First-principles data

## triclinic TaTiW8 [P-1]
DFT (LDA) results
calculated E_gap: 0.00 eV

## tetragonal Mg2SnGeN4 [I-4]
DFT (r2SCAN) results
formation energy from the elements: -0.58 eV/atom

## Mg4HfGe3O12 [P-1]
MACE-MPA-0 (machine-learned potential) results
K_0: 180 GPa

## Co2AlSi [P4/mmm]
RPA@PBEsol results
remark: doubtful: it includes the strain energy of another functional's geometry
formation energy from the elements: -0.42 eV/atom